Simulation summary

Nb5Si3 (I4/mcm, tetragonal) by r2SCAN -> r2SCAN electron-phonon resistivity at 300 K in the lowest-resistivity direction 24.06 uOhm cm, resistivity ratio of the least conductive to the most conductive direction at the r2SCAN level 1.08, Ziman resistivity ρe-ph at T = 77 K (r²SCAN) 2.73 uOhm cm, temperature coefficient of resistivity (TCR) due to electron-phonon scattering at 300 K, calculated with r2SCAN 0.388 % per K, r2SCAN Drude scattering time τ at 300 K 13.9 fs, ħω_p (r²SCAN) 3.73 eV